Computed values

Al3Ga3P5As in P1, no. 1; rVV10 (remark: doubtful: it includes the strain energy of another functional's geometry); energy of mixing from Ga6P5As and Al6P5As in the C2 structure: 2.680 meV/atom